Computed values

Formula, Case, Functional, Remark, Result
"SiH2Cl(ads) on NiSi2(111) (Si-term., 5.2 CH2CHCH2/nm² preadsorbed)", 1.15 nm² surface supercell, rev-vdW-DF2, the surface itself rearranges; the layer has a lower arrangement that the search missed; the search may have missed a lower arrangement of the layer, nearest-neighbour distance from adsorbate Si to surface Si 2.33 Å; longest silicon-hydrogen bond length in the adsorbate 1.49 Å; Si–Cl bond length in the adsorbate 2.12 Å
SiH2CH3/Si-terminated Mo3Si(110) with an I precoverage of 5.9 nm⁻², 1.35 nm² surface supercell, rev-vdW-DF2, -, "nearest-neighbour distance from adsorbate Si to surface Si 2.39 Å; shortest Si-Mo distance (adsorbate Si, surface Mo) 2.50 Å; shortest H-Mo distance (adsorbate H, surface Mo) 1.78 Å; C–H bond length in the adsorbate 1.10 Å; C–Si bond length in the adsorbate 1.86 Å; longest silicon-hydrogen bond length in the adsorbate 1.82 Å"
SiH2 adsorbed on Si-terminated IrSi(011) (axes b < a < c) precovered with 15.3 Si per nm², 1.57 nm² cell, rev-vdW-DF2, the surface itself rearranges; the layer is metastable, nearest-neighbour distance from adsorbate Si to surface Si 2.35 Å; Si–H bond length in the adsorbate 1.50 Å
SiH3SiHSiH3 adsorbed on Ni/Si-terminated NiSi(111) precovered with 1.9 (EtCp) per nm², 1.54 nm² cell, rev-vdW-DF2, -, nearest-neighbour distance from adsorbate Si to surface Si 2.37 Å; longest silicon-hydrogen bond length in the adsorbate 1.51 Å; longest intra-adsorbate Si-Si bond length 2.36 Å